Calculated properties

(110)-oriented Cu₃NiSc₄ surface (space group P4/mmm), 4.5 Å film; GGA-PBEsol; surface formation energy: 1.36 J/m²
(110)-oriented Na₂KP surface (space group Fm-3m), 5.1 Å film; r2SCAN meta-GGA; surface formation energy: 0.33 J/m²
(110)-oriented GaCoRhFe surface (space group F-43m), 8.2 Å film; r2SCAN meta-GGA; surface formation energy: 2.10 J/m²
(10-11)-oriented potassium calcium bromide surface (space group R-3), 12.5 Å film; WC (remark: doubtful: it includes the strain energy of another functional's geometry); surface formation energy: 0.25 J/m²
(100)-oriented Au₄Ti surface (space group I4/m), 12.9 Å film; EAM (force field); surface formation energy: 1.19 J/m²
(10-10)-oriented TaBaSe₃ surface (space group P6₃/mmc), 18.4 Å film; GAM (remark: doubtful: it includes the strain energy of another functional's geometry); surface formation energy: 0.17 J/m²
ZrCoGe (space group Pnma), (001) surface, 10.7 Å film; r²SCAN+rVV10; surface formation energy: 2.80 J/m²
(100)-oriented BiTi₃ surface (space group I4/mcm), 10.7 Å film; BEEF-vdW (remark: doubtful: it includes the strain energy of another functional's geometry); surface formation energy: 1.09 J/m²
(101)-oriented PdCoZr₄ surface (space group P4/mcc), 4.1 Å film; GGA-PBEsol; surface formation energy: 1.88 J/m²
(100)-oriented Sn₂Pb₃Se₅ surface (space group Immm), 8.5 Å film; PET-MAD-S 1.6 (machine-learned potential); surface formation energy: 0.24 J/m²
(11-20)-oriented ordered In₀.₅Ga₀.₅As surface (space group R-3m), 9.6 Å film; PET-MAD-S 1.6 (machine-learned potential); surface formation energy: 0.30 J/m²
Na2Li2SrP2 (space group R-3m), (11-20) surface, 11.1 Å film; r2SCAN meta-GGA; surface formation energy: 0.73 J/m²
(11-20)-oriented ZrHf₃C₂N₂ surface (space group R3m), 6.5 Å film; GGA-PBEsol; surface formation energy: 3.41 J/m²
Zr4IrPt (space group P4/mcc), (101) surface, 6.3 Å film; HSE06 hybrid DFT (remark: doubtful: it includes the strain energy of another functional's geometry); surface formation energy: 1.86 J/m²
Y2ZnSn (space group P21/m), (010) surface, 8.4 Å film; PET-OMat-S (machine-learned potential); surface formation energy: 1.00 J/m²
(001)-oriented PtFe₂ surface (space group I4₁/amd), 11.3 Å film; r2SCAN meta-GGA; surface formation energy: 2.04 J/m²
(10-10)-oriented CuCoRu surface (space group P-3m1), 6.7 Å film; HSE12 (remark: doubtful: it includes the strain energy of another functional's geometry); surface formation energy: 2.16 J/m²
(100)-oriented trinickel aluminide surface (space group Pmmn), 6.1 Å film; HSE12s (remark: doubtful: it includes the strain energy of another functional's geometry); surface formation energy: 1.88 J/m²
NbCo2Cu (space group Fm-3m), (110) surface, 8.2 Å film; PET-OMat-S (machine-learned potential); surface formation energy: 2.15 J/m²
(100)-oriented Si₂CGe surface (space group C2), 17.2 Å film; r2SCAN meta-GGA; surface formation energy: 1.16 J/m²
(110)-oriented ZnZr₅ surface (space group P4/mmm), 6.7 Å film; HSE06 hybrid DFT (remark: doubtful: it includes the strain energy of another functional's geometry); surface formation energy: 1.57 J/m²
(010)-oriented Mo₄V surface (space group C2/m), 6.6 Å film; MACE-MPA-0 (machine-learned potential); surface formation energy: 2.93 J/m²
HgZn2SSe2 (space group Cm), (010) surface, 8.0 Å film; HISS (remark: doubtful: it includes the strain energy of another functional's geometry); surface formation energy: 0.32 J/m²
Ba2Pd6SiAs (space group R-3m), (11-20) surface, 10.0 Å film; r²SCAN+SOC (remark: doubtful: it includes the strain energy of another functional's geometry); surface formation energy: 0.91 J/m²